At the PBEsol level, ZrMnZn3Hg (R3m) shows a lattice constant a of 5.018 Å, a lattice constant c of 13.02 Å, a density of 9.526 g/cm³, a mean distance to the nearest neighbour of 2.656 Å, a shortest distance from Hg to its first shell of neighbours of 2.592 Å and a longest distance from Hg to its first shell of neighbours of 2.992 Å.
According to HSE06, Hf3Pt2CoAl3 (P-62m) has a density of states within about 0.2 eV of the Fermi level of 0.380 states/eV per atom.
At the SevenNet-0 (machine-learned potential) level, monoclinic ordered Zr0.8Ti0.2Se (C2/m, no. 12) (remark: without LO-TO splitting) shows a top optical phonon of 219 cm⁻¹.
At the PBEsol level, trigonal Co7Ni2Cu (P3m1, no. 156) shows a density of states within about 0.2 eV of the Fermi level of 0.869 states/eV per atom, a spin polarisation near the Fermi level of -63.47 % and a largest spin moment on one atom of 1.589 μB.